DFT results

| Compound | Case | Theory | F-Nb-F bond angle (min.) [deg] | Largest ∠F–Nb–F [deg] |
|---|---|---|---|---|
| gaseous NbF3Cl2 | name: dichlorotrifluoroniobium | ωB97X-D3(BJ) | 87 | 175 |